Simulation summary

DFT (PBE) run on Pb2ZrSnO6 [P4/mmm] finished: ΔHf = -1.9 eV per atom
DFT (PBE) run on tetragonal FePtNi6 [P4/mmm, No. 123] (remark: doubtful: it includes the strain energy of another functional's geometry) finished: ΔHf = -0.1 eV per atom
rVV10 run on tetragonal Nb2TaRu3 [P4/mmm, No. 123] (remark: doubtful: it includes the strain energy of another functional's geometry) finished: ΔHf = -0.2 eV per atom
PBE+D3(BJ) run on trigonal AuCuSn2 [P-31m, No. 162] finished: ΔHf = -0.1 eV per atom
DFT (PBE) run on orthorhombic InCuO [Cmme, No. 67] finished: ΔHf = -0.5 eV per atom
WC run on orthorhombic ZrTi3Si2Ge2 [Pmm2, No. 25] finished: ΔHf = -0.6 eV per atom
DFT (PBEsol) run on Ag2Sn3 [P-3m1] (remark: doubtful: it includes the strain energy of another functional's geometry) finished: ΔHf = 0.1 eV per atom
DFT (PBEsol) run on orthorhombic Cd4Pd3AuPb4 [C222, No. 21] finished: ΔHf = -0.2 eV per atom
MACE-MPA-0 (machine-learned potential) run on trigonal CaZnO2 [P3m1, No. 156] finished: ΔHf = -2.2 eV per atom
DFT (PBEsol) run on orthorhombic RhCu3 [Cmmm, No. 65] finished: ΔHf = 0.0 eV per atom
optB88-vdW run on tetragonal CaBSnN [P4/nmm, No. 129] finished: ΔHf = -0.6 eV per atom
PET-OMat-S (machine-learned potential) run on cubic RuCoNi2 [F-43m, No. 216] finished: ΔHf = 0.2 eV per atom
TPSS run on monoclinic Hf5NbC6 [C2/m, No. 12] (remark: doubtful: it includes the strain energy of another functional's geometry) finished: ΔHf = -1.1 eV per atom
PBE+U run on orthorhombic EuMn2CSi [Cmcm, No. 63] finished: ΔHf = -0.2 eV per atom
PBE+D3(BJ) run on trigonal TaMoS3Se [P3m1, No. 156] finished: ΔHf = -1.0 eV per atom
DFT (r2SCAN) run on hexagonal WMoS2Se2 [P-6m2, No. 187] (remark: doubtful: it includes the strain energy of another functional's geometry) finished: ΔHf = -0.8 eV per atom
DFT (PBE) run on tetragonal Ba2BiNbO6 [P4/mmm, No. 123] finished: ΔHf = -2.5 eV per atom
WC run on orthorhombic PbMgSSe [Pmm2, No. 25] finished: ΔHf = -0.9 eV per atom
PBE+D3(BJ) run on tetragonal CdPb3O4 [P4mm, No. 99] finished: ΔHf = -1.0 eV per atom
DFT (r2SCAN) run on κ-Co3AlC [Pm-3m] finished: ΔHf = -0.1 eV per atom
DFT (r2SCAN) run on cubic ordered InAs0.75P0.25 [P-43m, No. 215] finished: ΔHf = -0.4 eV per atom
SevenNet-l3i5 (machine-learned potential) run on tetragonal Y2ScAlN4 [I4/mmm, No. 139] finished: ΔHf = -1.4 eV per atom
SevenNet-0 (machine-learned potential) run on orthorhombic GeZr2O6 [Immm, No. 71] finished: ΔHf = -2.5 eV per atom
PET-MAD-S 1.6 (machine-learned potential) run on rhombohedral In4AlN2Sb3 [R3m, No. 160] finished: ΔHf = 0.1 eV per atom
DFT (PBE) run on monoclinic LiZn2O3 [C2/c, No. 15] (remark: doubtful: it includes the strain energy of another functional's geometry) finished: ΔHf = -1.3 eV per atom
PBE+U run on Mg3Eu2Sb4 [Cmce] finished: ΔHf = -0.7 eV per atom
DFT (r2SCAN) run on cubic perovskite PbVO3, FM (remark: doubtful: it includes the strain energy of another functional's geometry) finished: ΔHf = -2.1 eV per atom
PBE+D3(BJ) run on monoclinic B3Al2Sb5 [C2, No. 5] (remark: doubtful: it includes the strain energy of another functional's geometry) finished: ΔHf = 0.3 eV per atom
SevenNet-l3i5 (machine-learned potential) run on monoclinic MgSn3O4 [Cm, No. 8] finished: ΔHf = -1.5 eV per atom
DFT (PBEsol) run on cubic CuWO3 [Pm-3m, No. 221] finished: ΔHf = -1.3 eV per atom
DFT (r2SCAN) run on hexagonal Sc2GaAlO6 [P-6m2, No. 187] finished: ΔHf = -3.3 eV per atom
optB88-vdW run on trigonal In5GaNAs5 [P3m1, No. 156] finished: ΔHf = 0.0 eV per atom